Simulation summary

Task: estimate the HSE06 result for an Si₂=N• dangling bond with added F near the polar-face Si3N4/Al0.25Ga0.75N interface (4.6 Å into amorphous Si3N4 from interface 2 (N face, (000-1), of Al0.25Ga0.75N)) (remark: one site in one model; a lower structure may be missing; the passivant doesn't stay bonded at the defect; the defect moves or rebonds away from this site; this method missed its lab check).
Answer: -1/-2 trap level above the Al0.25Ga0.75N valence band edge 2.94 eV

Q: What does HSE06 give for N replacing O near the interface of SiO2 on the polar Al0.25Ga0.75N surfaces (a-SiO2, 1.3 Å from interface 1 on metal-polar Al0.25Ga0.75N(0001), 1 Ga + 2 Si nearest neighbours) (remark: one site in one model; this method missed its lab check)?
A: The +1/0 trap level above the Al0.25Ga0.75N valence band edge is 0.23 eV, the (+1/0) charge transition level below the CBM of Al0.25Ga0.75N is 3.49 eV, the (+1/0) charge transition level above the a-SiO2 VBM is 1.23 eV, the thermodynamic transition level (+1/0), energy below the conduction band minimum of amorphous SiO2 is 6.24 eV, the 0/-1 trap level above the Al0.25Ga0.75N valence band edge is 1.64 eV and the (0/-1) charge transition level below the CBM of Al0.25Ga0.75N is 2.08 eV.